DFT results

rev-vdW-DF2 predicts that adsorbed CH on Ru(0001) with preadsorbed F at 7.9 atoms/nm² (slab cell with a surface area of 1.02 nm²) (remark: this method missed its lab check on clean surfaces) has a formation energy w.r.t. CH<sub>4</sub>(g) + H<sub>2</sub>(g) of 0.55 eV and a change in adsorbate binding energy from the clean surface (positive = weakened, negative = strengthened) of 0.11 eV. optB88-vdW//rev-vdW-DF2 gives cyclo[C(CC)CCCHCHCH] adsorbed on Mo(321) (remark: the same calculation in rev-vdW-DF2 missed its lab check) a formation energy w.r.t. CH<sub>4</sub>(g) + H<sub>2</sub>(g) of 6.94 eV.